Calculated properties

CrRh [Cmmm], (100) surface, 5.7 Å film by r²SCAN+rVV10 → γ_surf 3.2 J/m^2